Simulation summary

| Crystal | Symmetry | Theory | Result |
|---|---|---|---|
| Ti5MoGa2 | P-4m2 | r2SCAN | 11 component of the elastic stiffness tensor in Voigt notation 228 GPa |
| Mo1 Rh1 V14 | P4/mmm | r2SCAN | 44 component of the elastic stiffness tensor in Voigt notation 37.1 GPa; 66 component of the elastic stiffness tensor in Voigt notation 33.5 GPa |
| Al1 Ba2 In4 Zn3 | P-4m2 | r2SCAN | 12 component of the elastic stiffness tensor in Voigt notation 14.2 GPa |
| Ag2 Au4 Sr3 | C2/m | r2SCAN | 46 component of the elastic stiffness tensor in Voigt notation 0.5 GPa |
| CrFe2Ru | P4/mmm | r2SCAN | 66 component of the elastic stiffness tensor in Voigt notation 48.6 GPa |
| Co2 In1 N1 Ni1 | P4/mmm | r2SCAN | 44 component of the elastic stiffness tensor in Voigt notation 24.1 GPa |
| La2Pd4Sn3Si | P-4m2 | r2SCAN | 44 component of the elastic stiffness tensor in Voigt notation 8.7 GPa |
| Ag3 Ba2 In5 | P-4m2 | r2SCAN | 44 component of the elastic stiffness tensor in Voigt notation 12.0 GPa |
| Al1 Fe1 Ti1 | Cmcm | r2SCAN | 22 component of the elastic stiffness tensor in Voigt notation 140 GPa |
| VFeCoRh | I-4m2 | r2SCAN | 33 component of the elastic stiffness tensor in Voigt notation 239 GPa |
| Mn1 V5 | Cmmm | r2SCAN | 44 component of the elastic stiffness tensor in Voigt notation 30.2 GPa; 55 component of the elastic stiffness tensor in Voigt notation 33.5 GPa |
| Pt1 Rh6 Sn1 | C2/m | r2SCAN | 25 component of the elastic stiffness tensor in Voigt notation -3.9 GPa |
| Cu1 Ga1 Zr4 | P4/mcc | r2SCAN | 66 component of the elastic stiffness tensor in Voigt notation 6.9 GPa |
| ζ-MnZn13 | - | r2SCAN | 25 component of the elastic stiffness tensor in Voigt notation 0.4 GPa; 35 component of the elastic stiffness tensor in Voigt notation -5.5 GPa |
| Ga1 Pd1 Pt1 Ti1 | I-4m2 | r2SCAN | 66 component of the elastic stiffness tensor in Voigt notation 44.3 GPa |
| Mn3 O10 Zn1 | P1 | r²SCAN+U+rVV10 | 55 component of the elastic stiffness tensor in Voigt notation 3.8 GPa; 15 component of the elastic stiffness tensor in Voigt notation -0.4 GPa; 16 component of the elastic stiffness tensor in Voigt notation -0.3 GPa |